Simulation summary

According to HSE06 on r2SCAN geometries, a Ga atom (bonded to 4 O; 3.33 Å from the defect) at an O vacancy holding two H (charge 0; as two H on metals; the missing O was bonded to 3 Ga and 1 Zn; nearest metals Ga at 1.7 Å, Ga at 2.0 Å, Ga at 2.4 Å, Zn at 2.7 Å and Ga at 3.5 Å) in amorphous oxide with a metal composition of In:Ga:Zn = 1:4:1 (remark: such values missed their lab check; a learned potential made the glass) has a ⁷¹Ga NMR quadrupolar coupling parameter C_Q of 11.2 MHz.

At the HSE06 on r2SCAN geometries level, a Ga atom (bonded to 4 O; 3.38 Å from the defect) at an O vacancy holding one H (charge +1; as H on metal; the missing O was bonded to 3 Ga; nearest metals Ga at 1.9 Å, Ga at 2.0 Å, Ga at 2.3 Å, Ga at 3.4 Å and Ga at 3.4 Å) in amorphous Ga-Zn-O with Ga:Zn = 5:1 (remark: such values missed their lab check; a learned potential made the glass) shows a ⁷¹Ga NMR quadrupolar coupling parameter C_Q of 17.3 MHz.

According to LAK on r2SCAN geometries, a Ga atom (bonded to 4 O; to 5 O without the defect; 2.36 Å from the defect) at an O vacancy (charge +2; the missing O was bonded to 1 In and 2 Ga; nearest metals Ga at 2.4 Å, Ga at 2.6 Å, In at 2.6 Å, In at 3.0 Å and Ga at 3.1 Å) in amorphous In-Ga-O with In:Ga = 1:5 (remark: such values missed their lab check; a learned potential made the glass; includes a lasting rearrangement of the glass) has a ⁷¹Ga NMR quadrupolar coupling parameter C_Q of -12.1 MHz.

At the HSE06 on r2SCAN geometries level, a Ga atom (bonded to 5 O; 2.88 Å from the defect) at an O vacancy holding two H (charge +2; as one H on metal and a hydroxyl; the missing O was bonded to 1 In and 2 Ga; nearest metals Ga at 1.8 Å, In at 2.2 Å, Ga at 2.5 Å, Ga at 3.4 Å and Ga at 3.8 Å) in amorphous In-Ga-Zn oxide (In:Ga:Zn = 2:3:1) (remark: such values missed their lab check; a learned potential made the glass) shows a ⁷¹Ga NMR quadrupolar coupling parameter C_Q of 8.9 MHz.

According to r2SCAN meta-GGA, a Ga atom (bonded to 4 O and 1 H; to 5 O without the defect; 1.79 Å from the defect) at an O vacancy holding one H (charge +1; as H on metal; the missing O was bonded to 2 Ga and 2 Zn; nearest metals Zn at 1.9 Å, Ga at 1.9 Å, Zn at 2.4 Å, Ga at 2.4 Å and Zn at 3.4 Å) in amorphous Ga-Zn-O with Ga:Zn = 2:1 (remark: such values missed their lab check; a learned potential made the glass) has a ⁷¹Ga NMR quadrupolar coupling parameter C_Q of -20.4 MHz and an EFG tensor asymmetry of 0.84.

At the LAK on r2SCAN geometries level, a Ga atom (bonded to 5 O; 3.15 Å from the defect) at an O vacancy holding one H (charge -1; as H on metal; the missing O was bonded to 1 In and 2 Ga; nearest metals Ga at 1.6 Å, In at 1.7 Å, Ga at 2.1 Å, Ga at 3.2 Å and Ga at 3.8 Å) in amorphous In-Ga-O with In:Ga = 1:2 (remark: such values missed their lab check; a learned potential made the glass; metals trap two of the electrons, and in HSE06 such forms are almost never as stable as charge +1; the sign means little, as η is near 1) shows a ⁷¹Ga NMR quadrupolar coupling parameter C_Q of 13.3 MHz.

At the r2SCAN meta-GGA level, a Ga atom (bonded to 4 O at 1.84 to 1.89 Å) in amorphous In-Ga-O with In:Ga = 2:1 (defect-free, quenched sample 8) (remark: such values missed their lab check; a learned potential made the glass) shows a ⁷¹Ga NMR quadrupolar coupling parameter C_Q of -13.9 MHz and an EFG tensor asymmetry of 0.52.

At the LAK on r2SCAN geometries level, a Ga atom (bonded to 5 O; 3.98 Å from the defect) at an O vacancy holding one H (charge +1; as H on metal; the missing O was bonded to 2 In, 1 Ga and 1 Zn; nearest metals Ga at 1.8 Å, Zn at 2.1 Å, In at 2.2 Å, In at 2.5 Å and In at 3.4 Å) in amorphous In-Ga-Zn oxide (In:Ga:Zn = 3:2:1) (remark: such values missed their lab check; a learned potential made the glass) shows a ⁷¹Ga NMR quadrupolar coupling parameter C_Q of -13.6 MHz.

According to LAK on r2SCAN geometries, a Ga atom (bonded to 4 O; to 5 O without the defect; 2.35 Å from the defect) at an O vacancy (charge 0; the missing O was bonded to 2 In and 2 Ga; nearest metals Ga at 1.7 Å, In at 2.3 Å, Ga at 2.4 Å, In at 2.5 Å and Ga at 3.5 Å) in amorphous In-Ga-O with In:Ga = 3:1 (remark: such values missed their lab check; a learned potential made the glass; the structure isn't a minimum in HSE06; it may ionize in a larger cell) has a ⁷¹Ga NMR quadrupolar coupling parameter C_Q of 16.0 MHz.

According to HSE06 on r2SCAN geometries, a Ga atom (bonded to 5 O; 2.30 Å from the defect) at interstitial H (charge +1; as a hydroxyl; nearest metals Zn at 2.3 Å, Ga at 2.3 Å, Zn at 2.4 Å, Ga at 2.6 Å and Ga at 2.6 Å) in amorphous Ga-Zn oxide (Ga:Zn = 1:1) (remark: such values missed their lab check; a learned potential made the glass) has a ⁷¹Ga NMR quadrupolar coupling parameter C_Q of 13.1 MHz.